Compound	Space group	Theory	Magnetic moment [μB per atom]
V2ZnN	P6_3/mmc, No. 194	r2SCAN meta-GGA	0.00
ScNb3Mn8	Cm	r2SCAN meta-GGA	0.00
NpAuGa	P6_3/mmc, No. 194	r2SCAN meta-GGA	0.00
FrPd2F5	Imma, No. 74	r2SCAN meta-GGA	0.00
Gd2CoSiI2	P3m1, No. 156	r2SCAN+rVV10	2.28
ScVP	Pnma	r2SCAN meta-GGA	0.00
CrB2	R-3m	r2SCAN meta-GGA	0.00
Cr2NiPt5	Pbam, No. 55	r2SCAN meta-GGA	0.58